Simulation summary

With r2SCAN, we obtain for ordered MgSn$_{0.5}$Si$_{0.5}$N$_2$ [Pm] ((2,2) superlattice) (remark: doubtful) a hole effective mass (harmonic mean over directions) of 1.054 m₀.
With r²SCAN+D3(BJ), we obtain for ordered Ba$_{0.5}$Ca$_{0.5}$Mg$_2$Sb$_2$ [Cmmm] ((1,1) superlattice) (remark: doubtful) a hole effective mass (harmonic mean over directions) of 0.333 m₀.
Calculations on LiNbRuPb [F-43m] with LDA yield a hole effective mass (harmonic mean over directions) of 0.623 m₀.
With r2SCAN, we obtain for BaMgSbH [P4/nmm] a hole effective mass (harmonic mean over directions) of 0.440 m₀.